Li3Pt2Sb2 (R-3m), no spin
functional: r2SCAN meta-GGA
ρ: 8.43 g cm⁻³
energy of cohesion: 3.66 eV per atom
electronic density of states at the Fermi level N(E_F): 0.154 per eV per atom

hexagonal Nb3V2Ga3H (P63/mcm)
functional: r2SCAN meta-GGA
ρ: 7.74 g cm⁻³
energy of cohesion: 4.78 eV per atom
electronic density of states at the Fermi level N(E_F): 0.653 per eV per atom

Na2ThCl6 (P-31m)
functional: r²SCAN+rVV10
ρ: 3.31 g cm⁻³
E_compound − E_competing phases: 26 meV/atom
energy of cohesion: 4.20 eV per atom

orthorhombic tungstic oxide (WO3) (Ima2)
functional: r2SCAN meta-GGA
ρ: 7.08 g cm⁻³
E_compound − E_competing phases: 19 meV/atom
energy of cohesion: 6.42 eV per atom
observed: WO3 (P21/c): density = 7.16 g/cm³ (crystalline, approximate), cohesive energy = 2439.8 kJ/mol (standard enthalpy of atomisation at 298 K)

tetragonal LiYSb2 (P4/nmm)
functional: r²SCAN+rVV10
ρ: 5.83 g cm⁻³
E_compound − E_competing phases: 14 meV/atom
energy of cohesion: 3.83 eV per atom
electronic density of states at the Fermi level N(E_F): 0.26 per eV per atom

hexagonal SrYPd4Ga2 (P-6m2)
functional: DFT (PBEsol)
ρ: 7.88 g cm⁻³
electronic density of states at the Fermi level N(E_F): 0.48 per eV per atom

trigonal CaSiBr (P-3m1)
functional: DFT-LDA
ρ: 3.37 g cm⁻³
electronic density of states at the Fermi level N(E_F): 0.23 per eV per atom

tetragonal magnesium gallium sulfide (MgGa2S4) (I-42m)
functional: r²SCAN+rVV10
ρ: 3.21 g cm⁻³
E_compound − E_competing phases: 28 meV/atom
energy of cohesion: 3.94 eV per atom

rhombohedral Na5PdSb2 (R-3m)
functional: r2SCAN meta-GGA
ρ: 3.65 g cm⁻³
E_compound − E_competing phases: 71 meV/atom
energy of cohesion: 2.30 eV per atom
electronic density of states at the Fermi level N(E_F): 0.36 per eV per atom

orthorhombic BaGa2Br5Cl (P212121)
functional: r²SCAN+rVV10
ρ: 4.32 g cm⁻³
E_compound − E_competing phases: -3 meV/atom
energy of cohesion: 3.40 eV per atom

trigonal Y2SI2 (P-3m1)
functional: DFT-LDA
ρ: 5.54 g cm⁻³
electronic density of states at the Fermi level N(E_F): 0.28 per eV per atom

tetragonal Li2BaBi2 (I4/mmm)
functional: DFT (PBE)
ρ: 6.60 g cm⁻³
E_compound − E_competing phases: -27 meV/atom
energy of cohesion: 2.74 eV per atom
electronic density of states at the Fermi level N(E_F): 0.38 per eV per atom

monoclinic KVO2F2 (P21/m)
functional: r²SCAN+rVV10
ρ: 3.05 g cm⁻³
E_compound − E_competing phases: 16 meV/atom
energy of cohesion: 5.09 eV per atom

scheelite-type barium molybdate(VI) (I41/a)
functional: r2SCAN meta-GGA
ρ: 4.91 g cm⁻³
energy of cohesion: 5.93 eV per atom
observed: density = 4.975 g/cm³ (298 K)

rhombohedral Li2CaMgCl6 (R3)
functional: r2SCAN meta-GGA
ρ: 2.23 g cm⁻³
E_compound − E_competing phases: 24 meV/atom
energy of cohesion: 3.75 eV per atom

monoclinic lithium azide (LiN3) (C2/m)
functional: r²SCAN+rVV10
ρ: 1.95 g cm⁻³
E_compound − E_competing phases: 51 meV/atom
energy of cohesion: 4.22 eV per atom
observed: density = 1.83 g/cm³ (monoclinic)